Crystal  Space group  System  Theory  Result
magnesium tin bismuth antimonide (Mg8Sn8BiSb15)  C2, #5  -  HSEsol  cell volume per atom 33.9 Å³/atom
rhodium germanide (Rh5Ge3)  Pbam, #55  (210) slab  r2SCAN  surface formation energy 1.74 J/m2
magnesium zinc telluride (MgZn4Te5)  P3m1, #156  (11-21) slab  r²SCAN+rVV10  surface formation energy 0.45 J/m2
titanium vanadium oxide (TiVO3)  R-3, #148  -  r²SCAN+U  modulus of rigidity 89 GPa; E 231 GPa